DFT results

[WC] InGaAl4P6 (P1) (remark: doubtful: it includes the strain energy of another functional's geometry): ΔE_mix vs. Cc InAl2P3 and Cc GaAl2P3 = 3.456 meV/atom